Computed values

1. (010)-oriented C54 RuAl2 surface, 8.0 Å thick film: MACE-MPA-0 (machine-learned potential) specific surface energy 1.96 J m-2
2. (11-20)-oriented hexagonal intermetallic SrAgCu surface [P-6m2, no. 187], 8.9 Å thick film: PET-OMAD-S (machine-learned potential) specific surface energy 0.79 J m-2
3. (100)-oriented orthorhombic lutetium cobalt hydride LuCoH3 surface [Cmcm, no. 63], 7.1 Å thick film: MACE-MPA-0 (machine-learned potential) specific surface energy 1.25 J m-2
4. (10-11)-oriented rhombohedral intermetallic W4Ni9 surface [R-3m, no. 166], 7.9 Å thick film: PET-OMat-S (machine-learned potential) specific surface energy 2.60 J m-2
5. (110)-oriented monoclinic lead titanium oxide Pb2Ti3O8 surface [C2/m, no. 12], 10.6 Å thick film: r²SCAN specific surface energy 0.60 J m-2
6. (11-20)-oriented hexagonal As1 Au1 C2 Mn4 surface [P-6m2, no. 187], 4.4 Å thick film: GGA-PBEsol specific surface energy 2.07 J m-2
7. (100)-oriented tetragonal intermetallic CaScTiPt2 surface [I-4m2, no. 119], 10.9 Å thick film: LDA (remark: doubtful: it includes the strain energy of another functional's geometry) specific surface energy 1.47 J m-2
8. (101)-oriented tetragonal titanium telluride Ti5Te4 surface [I4/m, no. 87], 10.3 Å thick film: r²SCAN specific surface energy 1.19 J m-2
9. (101)-oriented tetragonal barium copper phosphide BaCu2P2 surface [I4/mmm, no. 139], 11.3 Å thick film: HSE06 (remark: doubtful: it includes the strain energy of another functional's geometry) specific surface energy 0.70 J m-2
10. (001)-oriented monoclinic calcium scandium copper selenide CaScCuSe3 surface [P2_1/m, no. 11], 16.9 Å thick film: HISS (remark: doubtful: it includes the strain energy of another functional's geometry) specific surface energy 0.37 J m-2
11. (110)-oriented cubic intermetallic TiMo3 surface [Fm-3m, no. 225], 4.4 Å thick film: r2SCAN+SOC specific surface energy 2.72 J m-2
12. (10-10)-oriented layered LiMoO2 surface [R-3m, no. 166], 8.0 Å thick film: r²SCAN specific surface energy 1.68 J m-2
13. (111)-oriented cubic rubidium niobium chloride Rb2NbCl6 surface [Fm-3m, no. 225], 23.0 Å thick film: GGA-PBEsol specific surface energy 0.07 J m-2
14. V3Mo2Ru [Cmmm], (010) surface, 19.2 Å film: r2SCAN+D3(BJ)-ATM specific surface energy 3.20 J m-2
15. (100)-oriented tetragonal nickel gallium silicide Ni5Ga2Si surface [I4/mmm, no. 139], 7.3 Å thick film: HSE06 (remark: doubtful: it includes the strain energy of another functional's geometry) specific surface energy 1.59 J m-2
16. (110)-oriented cubic cesium indium chromium iodide Cs2InCrI6 surface [Fm-3m, no. 225], 8.3 Å thick film: PET-OMat-S (machine-learned potential) (remark: not the ground state) specific surface energy 0.07 J m-2
17. CaMg6Y2 [P6/mmm], (11-20) surface, 13.5 Å film: r2SCAN+rVV10 (remark: doubtful: it includes the strain energy of another functional's geometry) specific surface energy 1.02 J m-2
18. (101)-oriented ThCr2Si2-type BaRh2As2 surface, 11.5 Å thick film: WC (remark: doubtful: it includes the strain energy of another functional's geometry) specific surface energy 1.05 J m-2
19. (110)-oriented tetragonal Al2 Si1 Te1 surface [I-42d, no. 122], 14.7 Å thick film: HISS (remark: doubtful: it includes the strain energy of another functional's geometry) specific surface energy 0.78 J m-2
20. (11-20)-oriented trigonal strontium zinc bismuth hydride SrZnBiH surface [P3m1, no. 156], 13.5 Å thick film: HSE06 specific surface energy 0.51 J m-2
21. (110)-oriented tetragonal intermetallic MgGa2 surface [I4/mmm, no. 139], 8.6 Å thick film: r2SCAN+SOC specific surface energy 0.56 J m-2
22. Co2Si3 [P-3m1], (0001) surface, 18.5 Å film: PBEsol+SOC (remark: doubtful: it includes the strain energy of another functional's geometry) specific surface energy 1.73 J m-2
23. (001)-oriented tetragonal intermetallic IrCo8 surface [I4/mmm, no. 139], 5.3 Å thick film: GGA-PBEsol specific surface energy 3.01 J m-2
24. (110)-oriented monoclinic Pb3 Se2 Sn2 Te3 surface [C2/m, no. 12], 8.3 Å thick film: GGA-PBEsol specific surface energy 0.41 J m-2